Computed values

compound	system	functional	remark	result
hydrolysis of the In–As bond in the InAs cluster model In(OH)2(H2O)-AsH2 by H2O in aqueous solution	hydrolytic cleavage in neat water with 6 additional explicit waters	ωB97M-V/SMD//B3LYP-D4	this method missed its lab check; the change with temperature is unreliable; the metal has fewer neighbors than in many solids, so may react far more easily than its film; the metal may hold too few waters; ωB97M-V's barriers on metals are below measured ones	Gibbs free energy barrier at 80 °C (largest rise from the reactants or any preceding minimum) 106.2 kJ/mol; log10 of the pseudo-first-order Eyring rate constant per bond in s⁻¹ at 80 °C in pure water -2.8; Gibbs free energy barrier at 160 °C (largest rise from the reactants or any preceding minimum) 118.1 kJ/mol; log10 of the pseudo-first-order Eyring rate constant per bond in s⁻¹ at 160 °C in pure water -1.3
hydrolytic Si–N scission mediated by aqueous H3PO4 in a Si(NH2)2F-NH2 cluster representing silicon nitride	extra explicit waters: 3, etchant: 1 M, mechanism: associative	ωB97M-V/SMD//B3LYP-D4	this method missed its lab check; the change with temperature is unreliable; another of the molecules may react from a side branch more easily; ωB97M-V's Si-N barriers are far below those from measured etch rates	Gibbs free energy barrier at 80 °C (largest rise from the reactants or any preceding minimum) 49.6 kJ/mol; log₁₀(k_TST/s⁻¹) per bond (80 °C, [etchant] = 1 M) 5.5; Gibbs free energy barrier at 160 °C (largest rise from the reactants or any preceding minimum) 51.1 kJ/mol; log₁₀(k_TST/s⁻¹) per bond (160 °C, [etchant] = 1 M) 6.8